Simulation summary

Within DFT (r2SCAN), BiAsO4 [I41/a] is found to have a volumetric mass density of 7.61 g/cm³, an energy relative to competing phases of -136 meV per atom and a cohesion energy of 4.18 eV/atom. Experimentally, it has a density of 7.64 g/cm³ (tetrarooseveltite, scheelite type, from X-ray cell). Within DFT (r2SCAN), LiCuAl2Si [P3m1] is found to have a calculated bandgap energy of 0.00 eV. Within rev-vdW-DF2, InGeTe₃ [R3̄] is found to have an atomic volume of 31.9 Å³ per atom. Within hybrid DFT (HSE06), BaSrGe2O6 [C2/c] is found to have a calculated bandgap energy of 5.06 eV. hcp TcH was studied in anisotropic Eliashberg theory in r2SCAN, where its Tc (anisotropic Eliashberg, r2SCAN) equals 0.7 K. Within DFT (r2SCAN), NaTlBi2Se4 [R-3m] is found to have a static dielectric constant of 62.0. Within PET-MAD, anharmonic (SCPH), on a structure that the potential relaxed and DFT didn't, CsCu3S2 [P-3m1] (temperature: 300) is found to have a static frequency of the softest supercell mode at room temperature from SCPH with an MLIP of 17 cm⁻¹, a static frequency of the softest cell-doubling mode at room temperature (SCPH, machine-learned potential) of 24 cm⁻¹, a static-limit frequency of the softest q = 0 optical phonon (if polar) at room temperature from SCPH with a machine-learned force field of 55 cm⁻¹, an anharmonicity score σ^A with quantum zero-point fluctuations at room temperature from SCPH using an MLIP of 0.29, a SCPH phonon free energy at room temperature using a machine learning interatomic potential of -42.1 meV per atom and a minimum T with no imaginary phonon modes (SCPH + MLIP) of 0.0 K. LiBeB₂N₃ [C2] was studied in at 0 K, PBE, where its max. clamped EO coefficient rij equals 6.84 pm/V, its highest clamped EO figure of merit n³r equals 60.5 pm/V and its maximum clamped EO figure of merit n³r/εr (εr in the field direction) equals 7.17 pm/V. RuAs₂O₆ [P3̄1m] was studied in DFT (r2SCAN), where its electronic dielectric constant equals 6.62, its min. optical phonon freq. (Γ point) equals 183 cm⁻¹ and its maximum zone-center phonon frequency with LO-TO splitting equals 748 cm⁻¹. Within HSE06 with spin-orbit coupling, HfZr₂Cl₆ [Cm] is found to have a difference between the direct and fundamental band gaps (HSE06+SOC) of 0.38 eV and a HSE06 band gap reduction due to spin-orbit coupling of 0.05 eV. Within DFT (r2SCAN), LuAlF₆ [P312] is found to have an electronic dielectric constant of 2.12, a min. optical phonon freq. (Γ point) of 101 cm⁻¹ and a maximum zone-center phonon frequency with LO-TO splitting of 716 cm⁻¹. Within DFT (r2SCAN), cesium lanthanum double tungstate [P4/nnc] is found to have a static dielectric constant of 9.1. BaHg₂ [P6/mmm] was studied in DFT (r2SCAN), where its volumetric mass density equals 9.25 g/cm³, its energy relative to competing phases equals -49 meV per atom, its cohesion energy equals 1.57 eV/atom and its density of states at the Fermi level equals 0.85 per eV per atom. Within DFT (r2SCAN), ScTiN₂ [P4/mmm] is found to have a volumetric mass density of 4.85 g/cm³, an energy relative to competing phases of 37 meV per atom, a cohesion energy of 6.60 eV/atom and a density of states at the Fermi level of 0.28 per eV per atom. Within DFT (r2SCAN), LuZnSiAs [P4/nmm] is found to have a volumetric mass density of 7.80 g/cm³, an energy relative to competing phases of 305 meV per atom, a cohesion energy of 3.88 eV/atom and a density of states at the Fermi level of 0.23 per eV per atom. Within hybrid DFT (HSE06), Mg3BN3 [P63/mmc] is found to have a calculated bandgap energy of 2.59 eV. Within PBEsol with the coupling to phonons, YIrP [I4₁md] is found to have an electronic specific heat coefficient γ of 6.06 mJ/(mol K²). SrCa₃Pt [I4mm] was studied in DFT (r2SCAN), where its volumetric mass density equals 3.50 g/cm³, its energy relative to competing phases equals 29 meV per atom, its cohesion energy equals 3.23 eV/atom and its density of states at the Fermi level equals 0.55 per eV per atom. Ag₂ScGaF₁₂ [P1̄] was studied in r2SCAN+rVV10, where its ΔEf equals -2.37 eV/atom. Within r2SCAN+rVV10, AgBrF4 [I4/mcm] is found to have a volumetric mass density of 4.94 g/cm³, an energy relative to competing phases of 19 meV per atom and a cohesion energy of 2.45 eV/atom. YPd2In [Fm-3m] was studied in isotropic Eliashberg theory in r2SCAN, where its isotropic Eliashberg Tc (r2SCAN) equals 1.3 K. Within DFT (r2SCAN), Sc₂CO [R3̄m] is found to have a volumetric mass density of 4.09 g/cm³, a cohesion energy of 6.75 eV/atom and a density of states at the Fermi level of 0.022 per eV per atom. Within r2SCAN+D4, Lu₂S₂BrCl [Pmm2] is found to have an atomic volume of 26.8 Å³ per atom. SnGeI₄ [Pmm2] was studied in rev-vdW-DF2, where its ΔEf equals -0.39 eV/atom.